Simulation summary

Compound  Symmetry  System  Functional  Result
Cu2In  Cmcm, no. 63  (001) in-plane biaxial strain of +1.5%, no out-of-plane cell relaxation  r²SCAN  average nearest-neighbor distance 2.593 Å; shortest center-to-vertex distance in the In coordination polyhedron 2.721 Å; longest In–neighbour distance in the first coordination sphere 3.431 Å
Co2MoTa  Pmmm, no. 47  -  r²SCAN  electron-phonon mass enhancement parameter λ 0.728; mean free path of electrons at 300 K 4.772 nm
Zr4PtAg  P4/mmm  -  rMS-RPBEl  cell volume per atom 20.7 Å^3/atom
BaCaHgF6  Imm2  -  r2SCAN+D4  average ε∞ 2.574; directionally averaged long-wavelength refractive index 1.604